Calculated properties

crystal & system & functional & remark & result \\
\hline
Ga2O3 in the amorphous phase & Ga atom (bonded to 4 O; to 5 O without the defect; 2.36 Å from the defect) at an O vacancy (charge +2; the missing O was bonded to 3 Ga; nearest metals Ga at 2.4 Å, Ga at 2.5 Å, Ga at 2.7 Å, Ga at 3.1 Å and Ga at 3.7 Å) & HSE06 on r²SCAN geometries & such values missed their lab check; a learned potential made the glass; includes a lasting rearrangement of the glass & C_Q(⁷¹Ga) 17.2 MHz \\
a-In-Ga-O (cation ratio In:Ga = 1:5) & Ga atom (bonded to 4 O at 1.82 to 1.93 Å), defect-free, quenched sample 7 & DFT-r2SCAN & such values missed their lab check; a learned potential made the glass; the sign means little, as η is near 1 & C_Q(⁷¹Ga) 21.9 MHz; asymmetry parameter of the nuclear quadrupole interaction 0.90 \\
amorphous oxide with a metal composition of In:Ga:Zn = 1:4:1 & Ga atom (bonded to 4 O at 1.81 to 1.85 Å), defect-free, quenched sample 3 & DFT-r2SCAN & such values missed their lab check; a learned potential made the glass; the sign means little, as η is near 1 & C_Q(⁷¹Ga) -8.2 MHz; asymmetry parameter of the nuclear quadrupole interaction 0.99 \\
a-Ga-Zn-O (cation ratio Ga:Zn = 5:1) & Ga atom (bonded to 6 O; 3.66 Å from the defect) at an O vacancy holding one H (charge -1; as H on metal; the missing O was bonded to 3 Ga; nearest metals Ga at 1.5 Å, Ga at 1.5 Å, Ga at 1.8 Å, Ga at 3.3 Å and Ga at 3.5 Å) & LAK on r²SCAN geometries & such values missed their lab check; a learned potential made the glass; metals trap two of the electrons & C_Q(⁷¹Ga) 26.5 MHz \\
amorphous oxide with a metal composition of In:Ga:Zn = 2:3:1 & Ga atom (bonded to 4 O at 1.80 to 1.91 Å) (the higher in coupling of 2 such), defect-free, quenched sample 4 & HSE06 on r²SCAN geometries & such values missed their lab check; a learned potential made the glass & C_Q(⁷¹Ga) -12.3 MHz \\
amorphous In-Ga oxide (In:Ga = 1:2) & Ga atom (bonded to 4 O at 1.80 to 1.90 Å) (the highest in coupling of 5 such), defect-free, quenched sample 6 & HSE06 on r²SCAN geometries & such values missed their lab check; a learned potential made the glass & C_Q(⁷¹Ga) 22.8 MHz \\
amorphous Ga-Zn oxide (Ga:Zn = 2:1) & Ga atom (bonded to 4 O at 1.81 to 1.87 Å) (the lower in coupling of 2 such), defect-free, quenched sample 7 & HSE06 on r²SCAN geometries & such values missed their lab check; a learned potential made the glass; the sign means little, as η is near 1 & C_Q(⁷¹Ga) 8.7 MHz \\